crystal & space group & case & functional & remark & result \\
\hline
HfSnSe4 & P2/m & on the lattice of HfTiSe4 & vdW-DF2 & - & density of electronic states g(E) within roughly 0.2 eV on either side of the Fermi level 0.309 states/eV per atom \\
Cd1 O6 Pb1 Te1 & #149 & - & DFT-PBEsol & - & volume per atom 13.5 Å3/atom \\
Cl4 Ga1 O1 Os1 & #12 & - & hybrid DFT (HSE06) & doubtful: it includes the strain energy of another functional's geometry & enthalpy of formation -0.64 eV per atom \\
ordered In0.5Ga0.5AsO4 & #5 & - & r2SCAN+D3(BJ)-ATM & - & volume per atom 14.7 Å3/atom \\
ordered In0.8Al0.2P0.8As0.2 & #44 & biaxially strained by +3% in the (010) plane & hybrid DFT (HSE06) & - & first-shell Al bond distance (max.) 2.489 Å; lattice strain perpendicular to the (010) planes -1.745 % \\
Ga1 Se2 Y3 & #71 & - & DFT-PBEsol & - & θD from the mean sound velocity 322.9 K \\
Cu3 P1 S4 & #121 & - & r2SCAN+D4 & doubtful: it includes the strain energy of another functional's geometry & enthalpy of formation -0.42 eV per atom \\
Cs1 H1 O1 & #36 & - & DFT (r2SCAN) & - & lowest zone-center optical phonon frequency (negative if imaginary) 54.16 cm⁻¹; average high-frequency dielectric constant 2.772; isotropically averaged refractive index n(λ → ∞) 1.665 \\